Formula; Symmetry; Case; Theory; Result
VCoSb; Pmm2, No. 25; -; r²SCAN; volume 16.3 Å³ per atom
Cs2LiAlAsP; P-1; -; r2SCAN+rVV10; volume 32.4 Å³ per atom
RhO2; Pa-3; -; r²SCAN; K0 286 GPa
Li4Ni5O12; C2/c, No. 15; -; r2SCAN+U; volume 9.0 Å³ per atom
Na3Li3Cr2F12 garnet; -; -; r2SCAN+U; "modulus of rigidity 26 GPa; Young's modulus 67 GPa"
Mg2CdF6; P4_2/mnm, No. 136; -; PBEsol; total magnetic moment per atom 0.00 Bohr magnetons per atom
Sr2GeVO6; I4/mmm; -; r2SCAN+U; "modulus of rigidity 121 GPa; Young's modulus 297 GPa"
Ba2Ac3O2N3; I4/mmm, No. 139; NSP calculation; r2SCAN+rVV10; volume 21.0 Å³ per atom
Mg3BeS4; Pmn21; -; a calculation of effective masses (r2SCAN on HSE06's structure, without spin-orbit coupling); "electron density-of-states effective mass 0.30 mₑ; hole density-of-states effective mass 1.88 mₑ; average hole effective mass 1.45 mₑ; smallest splitting between the lowest and next conduction bands near the conduction band minimum 0.57 eV; electron effective mass in the lightest direction 0.29 mₑ; maximum directional electron effective mass 0.33 mₑ"
GaAlAs2O8; P-1, No. 2; -; r2SCAN+rVV10; "calculated density 5.65 g/cm³; energy above the lowest-energy combination of other phases 3 meV/atom; crystal binding energy relative to isolated atoms 4.94 eV atom⁻¹"
beta-hafnium nitride chloride; -; -; r2SCAN+rVV10; volume 16.9 Å³ per atom
Sc6Ge7Br14Cl18; P1, No. 1; Ga_{Ge} defect; r2SCAN+rVV10, against HSE06's band edges; "donor level below the CBM 1.52 eV; acceptor charge transition level referenced to the VBM 1.81 eV; depth ΔE of the deepest defect level from the closer of Ec and Ev 1.52 eV"
NH4Cd2ClF4; Pnma, No. 62; -; r2SCAN+rVV10; K0 51 GPa
perovskite strontium molybdate(IV); Pm-3m, No. 221; (211) facet; r²SCAN; specific surface energy 1.54 J m-2
Sn2TeI2; R-3m, No. 166; -; r2SCAN+rVV10; "calculated density 5.51 g/cm³; energy above the lowest-energy combination of other phases 13 meV/atom; crystal binding energy relative to isolated atoms 2.85 eV atom⁻¹"
K2PdSnSe4; I4/mcm, No. 140; -; r²SCAN; "calculated density 4.60 g/cm³; energy above the lowest-energy combination of other phases -4 meV/atom; crystal binding energy relative to isolated atoms 3.29 eV atom⁻¹"